Calculated properties

* W2Co3Si (P63/mmc), (11-22) surface, no spin: DFT-PBEsol work function 4.71 eV
* SrSc3Mg2 (P-6m2, hexagonal): r2SCAN+rVV10 atomic volume 27.4 Å3/atom
* Bi6TeO12 (R-3, rhombohedral): r2SCAN+rVV10 atomic volume 15.3 Å3/atom
* Mg2TiO4 (P2/c, monoclinic): DFT-HSE06 calculated bandgap 4.93 eV
* Na5Al32Ge4 (P-4m2, tetragonal): r2SCAN+rVV10 net spin moment 0.00 μ_B/atom
* Y5GaSi6O21 (C2): PBE0 calculated bandgap 7.14 eV
* (001) As2S9 surface (C2221, orthorhombic): r2SCAN+rVV10 (remark: perhaps lowered by a distortion) surface energy 0.25 J/m²
* (10-11) ReAu11Bi6Sb12Te6 surface (P-3, trigonal): the study of adsorption in HSE06+D4 (starting from r2SCAN's structures) energy of adsorption of COOH from the D4-corrected HSE06 hybrid functional -1.16 eV, adsorption energy of COOH relative to that of HCOO at the HSE06-D4 level 0.16 eV, energy of adsorption of HCOO from the D4-corrected HSE06 hybrid functional -1.32 eV
* NaLiHgSiS4 (I-4, tetragonal): r2SCAN+rVV10 bulk modulus 40 GPa
* CrCoB (Pnma, orthorhombic): DFT-PBEsol shear modulus 169 GPa, E 431 GPa
* (310) Cs2SrMgF6 surface (Pm-3m, cubic): r2SCAN+rVV10 surface energy 0.56 J/m²
* (01-14) HfTi5C4N2 surface (P3m1, trigonal): DFT-r2SCAN (remark: on the first side of (01−14), N next to Hf, H to C and Hf) r2SCAN activation energy for dissociation of adsorbed NH3 0.81 eV, TS energy for NH3 bond scission calculated with the r2SCAN meta-GGA -0.23 eV